{"compound": "freestanding (110)-oriented monoclinic ZrO2 (P21/c) thin film with a thickness of 8 cation layers", "system": "3 × (O → 2 F) per face per cell, cell area 39 Å²", "method": "r2SCAN+rVV10", "remark": "not checked against measurements", "surface stress along the 5.29 Å cell edge (tensile positive) [N/m]": -0.60, "surface stress τ transverse to the 5.29 Å unit-cell edge (τ > 0 tensile) [N/m]": -1.51, "absolute shear surface stress along the 5.29 Å lattice vector [N/m]": 0.21}